Calculated properties

Calculations on a Ru atom (bonded to 8 C) of intact adsorbed RuCpEt(CO)2 on monoclinic HfO2(-111) hydroxylated to 2.3 bridged and 2.3 terminal OH groups/nm² (at a coverage of 0.76/nm²) with HSE06 ΔSCF on r2SCAN+rVV10 geometries (remark: not checked against measurements; less sure for a transition metal in a compound) yield a core-level Ru 3d5/2 binding-energy shift (relative to Ru bonded to 8 C in gaseous RuCpEt(CO)2) of 0.02 eV.
With r2SCAN meta-GGA, we obtain for an O atom (bonded to 3 In and 1 Ga; 2.56 Å from the defect) at an O vacancy (charge +2; the missing O was bonded to 3 In and 1 Ga; nearest metals In at 2.2 Å, In at 2.3 Å, Ga at 2.4 Å, In at 2.5 Å and In at 3.3 Å) in amorphous In-Ga-Zn-O (In:Ga:Zn = 2:1:1) (remark: not checked against measurements; a learned potential made the glass; without the cell's charged background, about 0.2 eV higher per unit of positive charge; with the core hole its sign may differ) an initial-state ΔBE(O 1s) vs. the O mean in the defect-free film of 0.54 eV and an initial-state O 1s core-level binding energy shift relative to the same atom in the defect-free structure of 0.34 eV.
With HSE06 hybrid DFT, we obtain for a Co-for-B substitution in Al7BN8 (space group No. 8) (ordered alloy) (remark: this method missed its lab check on levels) a ZPL energy for electron capture by the 0 charge state of 3.46 eV, a relaxation energy for electron capture in charge state 0 of 0.68 eV, an average phonon energy for electron capture in charge state 0 of 89 meV, a HR factor S, lower limit (e⁻ capture, charge state 0) of 7.7, a classical electron capture barrier ΔEb (initial charge 0) of 2.82 eV and a peak emission energy Eem for electron capture at charge 0 (if radiative) of 2.77 eV.
With PBEsol ΔSCF on r2SCAN+rVV10 geometries, we obtain for a C atom (bonded to 3 H and C; one of 2 alike) of intact adsorbed iPrOH on bare Ge(100) in the p(2×2) buckled-dimer reconstruction (at a coverage of 0.78/nm²) (remark: not checked against measurements) a C 1s core-level shift (CLS) relative to C bonded to 3 H and C in gas-phase iPrOH, averaged over 2 such atoms of -0.93 eV.
Calculations on the cleavage of the Si–Si bond in the Si cluster model Si(SiH3)F2-SiH3 by aqueous F⁻ (associative path, 1 extra explicit water, 1 M etchant) with PBE0-D3(BJ)/SMD//B3LYP-D4 (remark: this method missed its lab check; no saddle was found, so a constrained structure stands in for it; with so few waters the separated reactants lie too high, so the etchant seems too reactive) yield a Gibbs free energy of TS3 (Si–O bond formation with H transfer) relative to the separated reactants at 25 °C of 20.2 kJ mol⁻¹.
Calculations on the band of the Zr-O stretch of O bonded to Hf and Zr (mixed with the antisymmetric Zr-O stretch of O bonded to Hf and three Zr; one mode per cell) at the reacting site before the step O-H* + O-HfCl3* → (O)2HfCl2* + HCl (earlier: HfCl4 binds at O-H and loses Cl as HCl) on hydroxylated (-111) surface of monoclinic ZrO2 with 4.5 bridging OH groups per nm² (slab model with a cell area of 1.3 nm²) with r2SCAN+rVV10 yield a d_avg of the bonds involved in the stretching mode of 2.011 Å and a bond-parallel Cartesian force constant k∥ between the two bonded atoms of 10.9 eV/Å².
Calculations on Sb on C's site in C (space group Fd-3m) (charge 0, spin 1/2, about C3v symmetry) with PBEsol on HSE06 geometries (remark: the cell is far too small for this state) yield a total carbon spin population of 0.95 electrons and a total antimony spin population of 0.04 electrons.
With RPBE, we obtain for the Ag-decorated Σ17 [001](530) symmetric tilt GB of bcc-Mo (with 1.15 solute atoms per square nanometre) (remark: the same calculation in r2SCAN missed its lab check) a segregation energy at the most favorable segregation site, referenced to the lowest-energy bulk Mo site (negative means segregation is favorable) of -0.85 eV.
With LDA on r2SCAN+rVV10 geometries, we obtain for ferroelectric orthorhombic (Pca2_1) Hf0.5Zr0.5O2(111) sandwiched between short-circuited Pt(111) electrodes (6 cation planes thick, ordered alloy, fcc Pt strained to fit the film, abrupt single-domain model, polarization counted from cubic fluorite, with 1 O removed for each outermost cation at its top interface, polarized away from the top interface) (remark: not checked against measurements; an electrode reconstructed in the reference capacitor; includes any change in the interface's reconstruction) an uncorrected ΔE_red (stoichiometric → reduced interface, vs. O2 at 0 K) of 3.24 eV per O removed.
Calculations on an ordered monolayer of the phosphonic acid C7H9O3P (R-PO(OH)2 → RPO3H* + ½ H2, R = benzyl) on clean Ta(110) (4.35 molecules/nm², 2 per cell) with rev-vdW-DF2 (remark: this kind of calculation missed its lab check; such tilts were far too large) yield an average inclination of the tails to the substrate normal of 34 °.
Calculations on rutile-phase TiO2 containing 1 In in place of Ti and 1 Cl in place of O per 16 formula units (single-domain Cm phase, lowest-energy configuration sampled, clamped at its stress-free lattice, 0 K, parent rutile axes ordered a ≤ b) with DFT (PBEsol) (remark: the same calculation in r2SCAN+rVV10 missed its lab check; the rutile cell can't hold a distortion that may lower it; a very soft mode makes the permittivity uncertain along one axis; the cell is polar, so this may be a frozen ferroelectric's response; undoped rutile TiO2 comes out much too soft) yield a mean static relative permittivity of 236, an εa(0) of 94.1, a b-axis static dielectric constant of 88.6 and an εc(0) of 530.
Calculations on a Mg-for-Al substitution neighboring a Mg-for-Al substitution in theta-alumina (space group No. 12) (charge +1, spin 3/2, on the Al site with 4 O at a mean 1.77 Å and the Al site with 6 O at a mean 1.93 Å, about C1 symmetry, nucleus: Mg with 4 O at 1.85 to 1.93 Å, part of the defect, 1.91 Å from the atom with the most spin) with r2SCAN on HSE06 geometries yield a CQ(²⁵Mg) of -10.8 MHz and a net spin within the atom's Voronoi cell of -0.009 electrons.
With r2SCAN+rVV10, we obtain for a shorted capacitor of wurtzite Al0.67Sc0.33N (0001) between W(110) electrodes (10 cation planes thick, ordered alloy with zigzag chains of the rarer cation, bcc W strained to fit the film, abrupt single-domain model) (remark: not checked against measurements) an electric field across the film thickness (negative when opposing the polarisation) of 2.3 MV/cm.
With optB88-vdW//rev-vdW-DF2, we obtain for CH2CHCH* dissociating to CHCHCH* + H* on Al/Cu-terminated θ-CuAl2(101) (remark: not checked against measurements; the surface itself rearranges) an energy of reaction with all species adsorbed separately of 0.27 eV.
Calculations on V_O with 2 N substituting for 2 adjacent O, near the amorphous HfO2/amorphous In2O3 interface (within non-crystalline HfO2, 1.0 Å from interface no. 1) with HSE06 hybrid DFT (remark: one site in one model; one charge is only metastable; involves a charge at which two N have bonded as N2 or its anion; the defect moves or rebonds away from this site; includes a wider rearrangement of the stack; an unsure charge correction; its depth differs with its charge; this method missed its lab check) yield a trap energy ET − EV for the +5/+2 transition, with respect to the a-In2O3 valence band of 2.69 eV.
Calculations on a Ga atom (with a share of the trapped electrons; neighbours O at 1.84, 1.84 and 1.87 Å; nearest metal Ga at 2.40 Å; 1.68 Å from the defect) at an O vacancy (charge 0; the missing O was bonded to 2 Ga and 1 Zn; nearest metals Ga at 1.6 Å, Ga at 1.7 Å, Zn at 2.6 Å, Ga at 3.0 Å and Ga at 3.3 Å) in amorphous gallium zinc oxide with an atomic Ga:Zn ratio of 5:1 with r2SCAN meta-GGA (remark: not checked against measurements; a learned potential made the glass; with the core hole its sign may differ) yield an initial-state ΔBE(Ga 1s) vs. the Ga mean in the defect-free film of -0.28 eV and an initial-state Ga 1s core-level binding energy shift relative to the same atom in the defect-free structure of 0.06 eV.